crystal & symmetry & system & theory & remark & result \\
\hline
tetragonal GeSi3 & P-4m2, No. 115 & Ni incorporated on the Si sublattice (NiSi), ordered alloy, 1c site with 4 Si nearest neighbors at an average distance of 2.36 Å & G0W0@r²SCAN + r²SCAN relaxation energies & less sure for a partly filled d or f shell; not converged with the cell's size; not checked against measurements & (0/1-) defect level above the top of the valence band 0.56 eV \\
α-quartz SiO2 & P3221 & B on Si's site next to Mg on Si's site, charge -2, spin 1/2, about C1 symmetry, nucleus: Si with 4 O at 1.59 to 1.63 Å, 3.09 Å from the atom with the most spin & HSE06 hybrid DFT & the isotropic part lacks core polarization & isotropic hyperfine interaction with the ²⁹Si nucleus 2.39 MHz; anisotropic ²⁹Si hyperfine constant b (A∥ = a + 2b) -0.49 MHz \\
zinc monoxide & - & vacancy-mediated Na diffusion on the Zn sublattice, path: the lowest for long-range travel within one plane, charge -3 & r2SCAN meta-GGA & the pair may not be bound; a rival form or path lies close; not checked against measurements & ΔVm (> 0 if the migration barrier rises under compression) -4.5 Å^3; biaxial strain sensitivity of the activation energy for migration, (001) plane, tension positive 70 meV/%; minimum strain derivative of the migration barrier over orientations, uniaxial stress along [100] (tensile strain positive) -29 meV/%; (∂Em/∂ε)_max over orientations, uniaxial stress along [100], tension positive 78 meV/% \\
orthorhombic CaRhIn4 & Pmma, No. 51 & structure optimized with r2SCAN, axes chosen so that a > c > b & r²SCAN + SOC + Boltzmann transport with a constant mean free path & not checked against measurements & [ρ(B) − ρ(0)]/ρ(0) (orbital, B ⊥ J, mean of three axes, Bλ = 100 T nm) 2.1 %; [ρ(B) − ρ(0)]/ρ(0) (orbital, B ⊥ J, mean of three axes, Bλ = 1000 T nm) 50 %; longitudinal orbital magnetoresistance Δρ/ρ at Bℓ = 100 T nm, averaged over three axes 0.47 %; longitudinal orbital magnetoresistance Δρ/ρ at Bℓ = 1000 T nm, averaged over three axes 9.2 % \\
amorphous TiO2 with 4.1 OH per nm² & - & reaction MoCl5 → MoCl4* + Cl* at a full inhibitor layer of acetic acid (bound by AcOH + OH* → C2H3O2* + H2O; 4.1 per nm²), less one molecule per cell,, 1.46 nm² cell, gas at 10 Pa & transition-state theory on HSE06-D3(BJ)//r²SCAN+rVV10 & not checked against measurements; one patch of a glass that a learned potential made; with estimated vibrations & log10 of the first-order rate constant for reaction of the adsorbed species, in s⁻¹, at 400 °C 6.3 \\
CCHCO* fragmentation step giving CHC* + CO* on an Rh(111) slab & - & - & RPBE//rev-vdW-DF2 & not checked against measurements & ΔE_rxn (species adsorbed separately) -0.71 eV \\
CH3O* → CH3* + O* on Al/Rh-terminated RhAl(110) & - & - & RPBE//rev-vdW-DF2 & - & activation barrier relative to the adsorbed reactant 1.42 eV \\
adsorbed acetylacetonate decomposing to CH3CCHC(CH3)O* + O* on an Al/Ni-terminated NiAl(110) slab & - & acac: acetylacetonate & r²SCAN+rVV10//rev-vdW-DF2 & not checked against measurements & ΔE_rxn (species adsorbed separately) -0.24 eV \\
the gas-phase dissociation PtBr(CO)2 → Pt(CO)2 + Br & - & - & r²SCAN-D4//ωB97X-D3(BJ) & not checked against measurements & bond cleavage energy at 0 K 1.87 eV \\
cubic diamond (carbon) & - & substitutional F (FC) & r²SCAN with HSE06 band edges & a lower state may be missing; the host's gap may be too narrow & (1+/0) defect level above the top of the valence band 1.19 eV; (1+/0) defect level below the bottom of the conduction band 4.11 eV \\
an extra Cu atom in amorphous SiO2 & - & charge 0, mean over cells & r2SCAN meta-GGA & not checked against measurements; a learned potential made the glass & migration energy barrier to a distance of 10 Å, referenced to the lowest site 0.59 eV \\
Si(111), with one H on each top Si atom & - & etch step (*Si)GeHCl2 + HF(g) + H2O(g) → *SiH + GeHCl2F(g) + H2O(g) (HF breaking the last Ge-Si back bond, with H2O as the proton's relay), 1.15 nm² cell & transition-state theory on r²SCAN+rVV10 & this method missed its lab check on barriers & log10 of the rate constant in s⁻¹ for reaction from the adsorbed state at 25 °C -22.1; log10 of the rate constant in s⁻¹ for reaction from the adsorbed state at 250 °C -8.0; log10 of the rate constant in s⁻¹ for reaction from the adsorbed state at 600 °C -0.5 \\